The reaction AcOH → C2H3O* + O* + H* (in which further bonds part too; AcOH = acetic acid) on bare Mo(110) slab (1.12 nm² supercell) was studied in RPBE//r²SCAN+rVV10 (remark: r2SCAN+rVV10 missed its lab check on barriers), where its energy of the transition state with respect to the separated reactants equals 0.02 eV.